Calculated properties

The (001) surface of Ba4Tb8Rh12Ir11 (P2/m) (another cut) was studied in r²SCAN, where its γ_surf equals 0.51 J/m^2.
The (010) surface of Sc2Hf3B2C4 (Cmcm) was studied in r²SCAN, where its γ_surf equals 1.90 J/m^2.
the Cs₅Rb₁₀Cu₁₅SbO₄(AsO₄)₉ (010) surface (Cm, No. 8) was studied in r²SCAN (remark: may be polar), where its γ_surf equals 0.43 J/m^2.
Within r²SCAN, the IrSiTe (001) surface (Pbca, No. 61) is found to have a γ_surf of 0.78 J/m^2.
the Ni₄Ta₇VO₂₄ (210) surface (P1, No. 1) was studied in r²SCAN+U, where its γ_surf equals 1.20 J/m^2.
Within r²SCAN, the GdBi₁₁O₁₂(CO₃)(SO₃)₅ (11̄0) surface (P1, No. 1) is found to have a γ_surf of 0.36 J/m^2.
The (213̄0) face of lanthanum scandium oxide (LaScO₃) (P6₃/mmc, No. 194) was studied in r²SCAN, where its γ_surf equals 0.85 J/m^2.
the La₃CoC₄ (001) surface (C2/m, No. 12) (without spin polarization) was studied in r²SCAN+rVV10, where its γ_surf equals 1.29 J/m^2.
the HfOs (211) surface (Pm3̄m, No. 221) was studied in r²SCAN, where its γ_surf equals 3.08 J/m^2.
Within r²SCAN+rVV10, the (110) surface of In3AsSe3 (Pmn21) is found to have a γ_surf of 0.54 J/m^2.
the YNi₃Cu₂ (213̄1) surface (P6/mmm, No. 191) (without spin polarization) was studied in r²SCAN, where its γ_surf equals 1.94 J/m^2.
The (100) surface of LiTaAl2 (P4/mmm) was studied in r²SCAN, where its γ_surf equals 1.68 J/m^2.
the Ca₂Y₃Ge₃ (112̄2) surface (P6₃/mcm, No. 193) was studied in PBEsol, where its γ_surf equals 1.01 J/m^2.
the Li₃Zn₄NbS₈ (021) surface (P2, No. 3) was studied in r²SCAN, where its γ_surf equals 0.45 J/m^2.
The (10-11) surface of Li2Mo3Se4 (R-3) was studied in r²SCAN, where its γ_surf equals 0.35 J/m^2.
The (023) surface of MnTaN2 (Cmcm) was studied in r²SCAN+rVV10 (remark: perhaps lowered by a distortion), where its γ_surf equals 2.20 J/m^2.
the ReAlSi (001) surface (I4mm, No. 107) was studied in r²SCAN (remark: may be polar), where its γ_surf equals 2.53 J/m^2.
The (110) surface of TiW2O6 (Pbcn) was studied in r²SCAN, where its γ_surf equals 1.05 J/m^2.
the MgPdTeO₆ (101̄1) surface (P321, No. 150) was studied in r²SCAN (remark: may be polar), where its γ_surf equals 1.30 J/m^2.
Within r²SCAN, the SrNd₃Os₄Si₁₂ (201) surface (Imm2, No. 44) is found to have a γ_surf of 1.47 J/m^2.
the ScNbFeAl₃ (022̄1) surface (R3m, No. 160) was studied in r²SCAN, where its γ_surf equals 1.85 J/m^2.
the In₂Sn₇Te₁₀ (102) surface (P4/mmm, No. 123) was studied in r²SCAN+rVV10, where its γ_surf equals 0.36 J/m^2.
Within r²SCAN, the Sr₂VSbO₆ (100) surface (Pna2₁, No. 33) is found to have a γ_surf of 0.52 J/m^2.
the Lu₃Y₃MoSb₂ (101̄0) surface (P6̄2m, No. 189) was studied in r²SCAN, where its γ_surf equals 0.97 J/m^2.